a free-standing (100) film of 6 cation layers cut from non-polar orthorhombic (Pbcn) Hf0.5Zr0.5O2, indexed on a 4.9 × 5.7 × 5.2 Å cell, Hf and Zr in alternate planes, with 1 × (O replaced by 2 F) on each face per 30 Å² cell by r2SCAN on r2SCAN+rVV10 geometries (remark: not checked against measurements; the bare film is only metastable) -> ΔE per O → 2 F exchange vs. the bare slab (HF in, H2O out, negative if favorable) -2.962 eV